Calculated properties

crystal & symmetry & system & theory & cleaving energy [J/m^2] \\
\hline
WSTe & Cm & sheet, 1 layer & PBE+D3(BJ) & 0.5 \\
monoclinic TaSnS4 & P2/m & sheet, 2 layers & LDA & 0.3 \\